First-principles data

| Compound | Symmetry | Theory | Result |
|---|---|---|---|
| tetragonal Ba2CrSnO6 | I4/mmm, no. 139 | r2SCAN+U | energy offset ΔE to the next same-spin valence band 0.01 eV |
| triclinic MgV2O2F6 | P1, no. 1 | r2SCAN+U | energy offset ΔE to the next same-spin valence band 0.30 eV; energy distance to the opposite-spin VBM 2.01 eV |
| triclinic Ca3Mn3N5 | P-1, no. 2 | r²SCAN | energy offset ΔE to the next same-spin valence band 0.01 eV |
| trigonal NaSrCuF6 | P312, no. 149 | r²SCAN | energy offset ΔE to the next same-spin valence band 0.00 eV |
| monoclinic RbCuRuF6 | C2/c, no. 15 | r²SCAN | energy offset ΔE to the next same-spin valence band 0.24 eV |
| triclinic KCu2TeCl8 | P-1, no. 2 | r2SCAN+rVV10 | energy offset ΔE to the next same-spin valence band 0.29 eV |
| rhombohedral FrRuCl6 | R-3m, no. 166 | r2SCAN+rVV10 | energy offset ΔE to the next same-spin valence band 0.01 eV |
| monoclinic Na2ZnNiF6 | P2_1/c, no. 14 | r2SCAN+U | energy offset ΔE to the next same-spin valence band 0.11 eV |
| Rb2GdInO4 | P-3m1 | r²SCAN | energy offset ΔE to the next same-spin valence band 0.01 eV |
| TlTiVCl6 | C2/c | r2SCAN+U+rVV10 | energy offset ΔE to the next same-spin valence band 0.00 eV |
| Fr2PuO3 | Cmc21 | r2SCAN+rVV10 | energy offset ΔE to the next same-spin valence band 0.10 eV |
| triclinic MgMo2O2(PO4)2 | P1, no. 1 | r2SCAN+U | energy offset ΔE to the next same-spin valence band 0.42 eV |
| Cu2RuO5 | P4mm | r2SCAN+rVV10 | energy offset ΔE to the next same-spin valence band 0.53 eV |
| tetragonal K2BaNpF8 | I-4m2, no. 119 | r²SCAN | energy offset ΔE to the next same-spin valence band 0.00 eV; energy distance to the opposite-spin VBM 2.65 eV |
| tetragonal K2MnGeSe4 | I-42m, no. 121 | r2SCAN+rVV10 | energy offset ΔE to the next same-spin valence band 0.00 eV |
| monoclinic Rb2U2HfSe6 | C2/m, no. 12 | r2SCAN+rVV10 | energy offset ΔE to the next same-spin valence band 0.00 eV |
| trigonal AgPdAsO6 | P-31c, no. 163 | r²SCAN | energy offset ΔE to the next same-spin valence band 0.10 eV |
| monoclinic KReF5 | C2/c, no. 15 | r²SCAN | energy offset ΔE to the next same-spin valence band 0.50 eV |
| tetragonal Li2CdNpF8 | I-4, no. 82 | r²SCAN | energy offset ΔE to the next same-spin valence band 0.00 eV; energy distance to the opposite-spin VBM 2.72 eV |
| rhombohedral SrMn2(PO4)2 | R-3, no. 148 | r2SCAN+U | energy offset ΔE to the next same-spin valence band 0.12 eV |
| tetragonal CsBa2Cr2H11 | I4/mmm, no. 139 | r²SCAN | energy offset ΔE to the next same-spin valence band 0.00 eV |
| orthorhombic Cs3FeS3 | Cmce, no. 64 | r2SCAN+rVV10 | energy offset ΔE to the next same-spin valence band 0.00 eV |
| monoclinic CuMgP2O7 | P2_1/c, no. 14 | r²SCAN | energy offset ΔE to the next same-spin valence band 0.00 eV |
| monoclinic Gd4Te3Se4 | C2/m, no. 12 | r2SCAN+rVV10 | energy offset ΔE to the next same-spin valence band 0.03 eV |